When Ga2Ba3Ge2 [Immm] is calculated with HISS, the near-Fermi-level density of states (DOS, window half-width ≈ 0.2 eV) is 0.263 states/eV per atom, the VRH shear modulus G is 26.41 GPa, the polycrystalline Young's modulus (Hill) is 64.25 GPa, the Poisson's ratio νH in the Hill approximation is 0.216, the isotropic aggregate VP is 3.706 km s⁻¹ and the polycrystalline transverse sound velocity is 2.230 km s⁻¹.
When C4H5N3O2 [P1] (uniaxially strained by -1.5% along [100]) is calculated with r2SCAN+D3(BJ), the hole conductivity effective mass (directional harmonic mean) is 1.703 m_0, the strain energy is -0.010 meV/atom and the uniaxial stress σ (positive in tension) is 0.011 GPa.
When Ru2NbTi3 [P4/mmm] is calculated with r2SCAN meta-GGA, the lowest optical phonon frequency at Γ (imaginary shown as negative) is 112.4 cm-1.
We ran HSE06 hybrid DFT on ZrNbSi2Bi2 [P4mm] (uniaxial ε_[001] = +2.4%, ε⊥ = 0) and found that its calculated band gap is 0.00 eV.